DFT results

At the r²SCAN+rVV10 level, polar orthorhombic (Pca21) HfO2 with La on 3.12% of the cation sites and F on 1.56% of the anion sites (stress-free, one quasi-random Hf31LaO63F cell) shows an effective coordination of F atoms of 2.6 and a mean F bond length of 2.199 Å.

According to r²SCAN+rVV10, antipolar Pbca HfO2 co-doped with 6.25% Y on the cation sublattice and 3.12% F on the anion sublattice (zero external stress, random alloy modelled by one Hf30Y2O62F2 SQS) has an effective coordination of F atoms of 3.0 and a mean F bond length of 2.207 Å.

According to r²SCAN+rVV10, P21/c-phase ZrO2 with 6.25% of the cation sites taken by Y and 3.12% of the anion sites taken by F (zero external stress, random alloy modelled by one Zr30Y2O62F2 SQS) has an effective coordination of F atoms of 2.9 and a mean F bond length of 2.200 Å.

At the r²SCAN+rVV10 level, P21/c-phase HfO2 with 3.12% of the cation sites taken by Gd and 1.56% of the anion sites taken by F (zero external stress, random alloy modelled by one Hf31GdO63F SQS) shows an effective coordination of F atoms of 2.9 and a mean F bond length of 2.186 Å.

At the r²SCAN+rVV10 level, cation–anion codoped Pca2₁ ZrO2 (Al on 12.5% of cation sites, F on 6.25% of anion sites) (zero external stress, random alloy modelled by one Zr28Al4O60F4 SQS) (remark: the polar phase is strongly distorted; a more distorted form of the stress-free polar phase is lower) shows an effective coordination of F atoms of 1.9 and a mean F bond length of 2.048 Å.

At the r²SCAN+rVV10 level, monoclinic (P21/c) ZrO2 with Gd on 3.12% of the cation sites and F on 1.56% of the anion sites (stress-free, one quasi-random Zr31GdO63F cell) shows an effective coordination of F atoms of 2.9 and a mean F bond length of 2.206 Å.

According to r²SCAN+rVV10, polar orthorhombic (Pca21) ZrO2 with N on 1.56% of the anion sites and F on 1.56% of the anion sites (supercell of Zr32O62NF, σij = 0 for all components) has an effective coordination of F atoms of 3.0 and a mean F bond length of 2.256 Å.

At the r²SCAN+rVV10 level, polar orthorhombic (Pca21) HfO2 with N on 3.12% of the anion sites and F on 3.12% of the anion sites (supercell of Hf32O60N2F2, σij = 0 for all components) shows an effective coordination of F atoms of 2.9 and a mean F bond length of 2.230 Å.